Calculated properties

alpha-aluminium oxide, C(Al)–Si(Al) center, charge state +1, C3 symmetry
functional: PBEsol at r²SCAN's lattice
⟨d(C–O)⟩ over 3 O neighbors of the defect C: 1.395 Å
⟨d(Si–O)⟩ over 3 O neighbors of the defect Si: 1.766 Å